Calculated properties

| formula | case | functional | remark | N 1s binding energy shift relative to N bonded to 3 H in gas-phase NH3 [eV] |
|---|---|---|---|---|
| α-cristobalite SiO2(101) with 4.9 Q³ silanols/nm² | N atom (in CH5InN; bonded to 2 H and In; accepting an H bond from O) of the adsorbed product of the step O-InMe2* + NH3 → O-InMe(NH2)* + CH4 (earlier: InMe3 binds at O-H and loses Me as CH4), θ = 0.61 nm⁻² | PBEsol ΔSCF on r2SCAN+rVV10 geometries | not checked against measurements; the product may have lower forms | -1.12 |